Al2HgSiSb4 in I-4, #82 / PBEsol-1/2 / difference between the minimum direct gap and the fundamental gap in PBEsol-1/2 0.00 eV
MgCaBaTe3 in Pnma, #62 / PBEsol-1/2 / difference between the minimum direct gap and the fundamental gap in PBEsol-1/2 0.00 eV
SnMg2GeN4 in I-4, #82 / PBEsol-1/2 / difference between the minimum direct gap and the fundamental gap in PBEsol-1/2 0.00 eV